SnO2 (P42/mnm) with Mo on 4.17% of the Sn sites (1.1×10²¹ cm⁻³), periodic array of neutral dopants, at the undoped r2SCAN lattice, no spin-orbit coupling | TASK on r²SCAN geometries (remark: not checked against measurements) | calculated mean energy of the second-lowest majority-spin Mo d level in the gap (above the valence band edge) 2.53 eV | calculated bottom of the second-lowest majority-spin Mo d level in the gap (above the valence band edge) 2.50 eV | calculated top of the second-lowest majority-spin Mo d level in the gap (above the valence band edge) 2.55 eV | filling of the second-lowest majority-spin Mo d level in the gap 100 % | share on Mo of the second-lowest majority-spin Mo d level in the gap 72 %
tetragonal SnO2 (P42/mnm) doped with 5.7×10²⁰ cm⁻³ Mo (2.08% of the Sn sites), neutral dopants in a periodic supercell, undoped r2SCAN lattice parameters, without SOC | LAK on r²SCAN geometries (remark: not checked against measurements) | calculated mean energy of the second-lowest majority-spin Mo d level in the gap (above the valence band edge) 2.14 eV | calculated bottom of the second-lowest majority-spin Mo d level in the gap (above the valence band edge) 2.14 eV | calculated top of the second-lowest majority-spin Mo d level in the gap (above the valence band edge) 2.14 eV | filling of the second-lowest majority-spin Mo d level in the gap 97 % | share on Mo of the second-lowest majority-spin Mo d level in the gap 71 %
P42/mnm SnO2 with [Mo_Sn] = 1.7×10²¹ cm⁻³ (6.25% of Sn sites), neutral dopants in a periodic supercell, undoped r2SCAN lattice parameters, without SOC | LAK on r²SCAN geometries (remark: not checked against measurements) | calculated mean energy of the second-lowest majority-spin Mo d level in the gap (above the valence band edge) 2.11 eV | calculated bottom of the second-lowest majority-spin Mo d level in the gap (above the valence band edge) 2.07 eV | calculated top of the second-lowest majority-spin Mo d level in the gap (above the valence band edge) 2.16 eV | filling of the second-lowest majority-spin Mo d level in the gap 100 % | share on Mo of the second-lowest majority-spin Mo d level in the gap 71 %